Simulation summary

Compound & Space group & Method & Formation energy [eV/atom] & observed \\
\hline
PbCu2Mn2Fe2S7 & C2 & r2SCAN & -0.7 & - \\
YMnIn & Pnma & r2SCAN & -0.4 & - \\
Li4PtHgGe2 & R3m & r2SCAN & -0.5 & - \\
OsReAsS3 & P21 & r2SCAN+rVV10 & -0.5 & - \\
K2Ni4GeP3 & Pm & r2SCAN+rVV10 & -0.5 & - \\
LiCuAl2Se4 & I-4 & r2SCANh & -1.1 & - \\
magnesium molybdate & P3121 & r2SCAN+U & -2.3 & MgMoO4 (C2/m): formation enthalpy -329.9 kcal/mol (298 K) \\
LiMnTiBr6 & P312 & r2SCAN+U+rVV10 & -1.4 & - \\
manganese dioxide & P21/c & r2SCAN & -2.0 & MnO2 (pyrolusite, P42/mnm): formation enthalpy -520.03 kJ/mol, or -1.7966 eV/atom (298 K) \\
LiPN2 & I-42d & HSEsol & -1.0 & - \\
TmZrPd4Sn2 & P4/mmm & PBE & -0.8 & - \\
Co2Pd2Pt & P41212 & r2SCAN & 0.0 & - \\